## 4H-carborundum (P63mc, No. 186), C–Sc defect pair (C_Si–Sc_Si), 4H polytype, charge -1, on the Si site with 4 C at 1.88 to 1.89 Å
r²SCAN results
remark: such values missed their lab check
initial-state shift in C 1s core-electron binding energy (ΔCEBE) from its perfect-crystal value, for a single atom 3.1 Å from the defect center: 0.33 eV
initial-state shift in C 1s core-electron binding energy (ΔCEBE) from its perfect-crystal value, for a single atom 3.4 Å from the defect center: -0.09 eV
initial-state shift in Si 2p core-electron binding energy (ΔCEBE) from its perfect-crystal value, for a single atom 3.5 Å from the defect center: -0.52 eV
initial-state shift in C 1s core-electron binding energy (ΔCEBE) from its perfect-crystal value, for a single atom 3.5 Å from the defect center: -1.37 eV
initial-state shift in Si 2p core-electron binding energy (ΔCEBE) from its perfect-crystal value, for a single atom 3.9 Å from the defect center: -0.27 eV
initial-state Si 2p core-level shift (CLS) in binding energy vs. pristine bulk, mean over 2 atoms 4.0 Å from the defect centre: -0.27 eV

## carbon (Fd-3m, No. 227), Al–S defect pair (Al_C–S_C), charge -1
r²SCAN results
remark: such values missed their lab check; one k-point can split like atoms by about 0.3 eV
initial-state C 1s core-level binding-energy shift relative to the perfect crystal, averaged over 2 atoms 3.2 Å from the defect center (3rd highest value among 3 site types at that distance): -0.74 eV
carbon 1s initial-state chemical shift in binding energy, referenced to the perfect lattice, for the atom with the 2nd highest value among 3 distinct kinds lying 3.2 Å from the centre of the defect: -0.64 eV
carbon 1s initial-state core-level shift (CLS) in binding energy with respect to the pristine crystal, for the one atom with the highest value among 3 inequivalent types 3.2 Å from the center of the defect: -0.38 eV
initial-state C 1s core-level shift (CLS) in binding energy vs. pristine bulk, mean over 2 atoms 3.3 Å from the defect centre: -0.53 eV
initial-state shift in C 1s core-electron binding energy (ΔCEBE) from its perfect-crystal value, for a single atom 4.1 Å from the defect center: -0.82 eV